Calculated properties

r2SCAN, with a core hole gives SrCuN (P42/mmc) (element: Cu) a mean Cu 2p3/2 binding energy with a core hole of 933.31 eV and a range of the Cu 2p3/2 binding energies over the sites of 0.00 eV.
r2SCAN, with a core hole gives hexagonal Bi1 Cu1 Sr1 (P6$_3$/mmc, #194) (element: Cu) a mean Cu 2p3/2 binding energy with a core hole of 933.56 eV and a range of the Cu 2p3/2 binding energies over the sites of 0.00 eV.